DFT results

With r²SCAN shifted to the HSE06 gap, we obtain for Ga12Bi2Sr6O27 in No. 146 an onset of direct absorption at 1 per μm of 4.81 eV, a theoretical onset above band gap of 0.36 eV, an onset of direct absorption at 10 per μm of 4.88 eV, a direct absorption at 589 nm of 0.00 per μm and an efficiency of an ideal solar cell 0.5 μm thick by direct absorption of 0.0 %. With r²SCAN+rVV10, we obtain for PbRb2Cl2F4 in No. 139 a hole mass (in the ab plane) of 30 m_e and a hole mass (along c) of 8.6 m_e. With r²SCAN+rVV10, we obtain for Na5Br4Cl in No. 71 an electron effective mass of 0.34 electron masses. With hybrid DFT (HSE06), we obtain for C18H20CuN2O10S2 in No. 2 a theoretical least direct gap of 3.59 eV.